thermal ALD cycle for TaSi$_{2}$ on the Si-terminated (10-12) face of TaSi$_{2}$ (first half-cycle Ta((CH$_{3}$)$_{3}$CN)(N(CH$_{3}$)$_{2}$)3, second half-cycle SiH$_{2}$I$_{2}$), doses: 10 Pa for 2 s then 100 Pa for 10 s, with 5 s purges / a mean-field microkinetic model on rev-vdW-DF2 (worse than guessing on published processes) (remark: this model missed its lab check; growth from the precursor alone may be false; the model has no sink for the precursor's carbon, so any that stays limits growth; some by-products' volatility is assumed; saturation is unsure, as dense layers rebuild the surface; no growth of TaSi2, with solid Si3N4 favoured; that may be false, as this functional puts deposition too far uphill; not yet steady) / net number of Si atoms deposited per unit area per cycle at 300 °C: 0.0097 atoms/nm² / net number of Ta atoms deposited per unit area per cycle at 300 °C: 0.00 atoms/nm² / net number of Si atoms deposited per unit area per cycle at 400 °C: 0.035 atoms/nm² / net number of Ta atoms deposited per unit area per cycle at 400 °C: 0.018 atoms/nm²
thermal ALD of TiSi2 on Si-terminated C49-TiSi2(021) (axes a < c < b) from Ti(N(CH3)2)4, then SiH4, doses: 10 Pa for 2 s then 100 Pa for 10 s, with 5 s purges / a mean-field microkinetic model on rev-vdW-DF2 (worse than guessing on published processes) (remark: this model missed its lab check; the model has no sink for the precursor's carbon, so any that stays limits growth; no growth of TiSi2, with solid Si3N4 favoured; that may be false, as this functional puts deposition too far uphill; not yet steady) / net number of Si atoms deposited per unit area per cycle at 100 °C: 0.00 atoms/nm² / net number of Ti atoms deposited per unit area per cycle at 100 °C: 0.00 atoms/nm²
thermally activated (plasma-free) ALD of WSi$_{2}$ on tetragonal WSi$_{2}$(112) with Si termination, half-cycles in the order WCl$_{5}$, SiH$_{4}$, doses: 10 Pa for 2 s then 100 Pa for 10 s, with 5 s purges / a mean-field microkinetic model on rev-vdW-DF2 (worse than guessing on published processes) (remark: this model missed its lab check; some by-products' volatility is assumed; whether it grows is reversed if a metal atom can join or leave the film with one halogen; saturation is unsure, as dense layers rebuild the surface; no growth of WSi2; that may be false, as this functional puts deposition too far uphill) / net number of Si atoms deposited per unit area per cycle at 100 °C: 0.00 atoms/nm² / net number of W atoms deposited per unit area per cycle at 100 °C: 0.00 atoms/nm² / net number of Si atoms deposited per unit area per cycle at 200 °C: 0.00 atoms/nm² / net number of W atoms deposited per unit area per cycle at 200 °C: 0.00 atoms/nm²